When cyclo[CH(SiCl₂)CHCHCHCH]/tetragonal MoSi₂(110), Mo/Si termination is calculated with rev-vdW-DF2, the nearest-neighbour Si_ads–Mo_surf distance is 2.50 Å, the nearest-neighbour distance from adsorbate Si to surface Si is 2.79 Å, the nearest-neighbour Cl_ads–Mo_surf distance is 2.67 Å, the nearest-neighbour C_ads–Si_surf distance is 1.96 Å, the nearest-neighbour C_ads–Mo_surf distance is 2.35 Å and the longest Cl-Si bond length in the adsorbate is 2.43 Å. We ran rev-vdW-DF2 on SiH₃SiH₂ adsorbed on I-precovered Mo(321) with 5.4 I atoms per nm² (lateral cell area: 1.11 nm²) (remark: an adsorbate has partly split; an adsorbed state may be short-lived) and found that its nearest-neighbour Si_ads–Mo_surf distance is 2.51 Å, its nearest-neighbour H_ads–Mo_surf distance is 1.83 Å, its longest Si-H bond length in the adsorbate is 1.73 Å and its length of the Si–Si bond in the adsorbed state is 2.68 Å.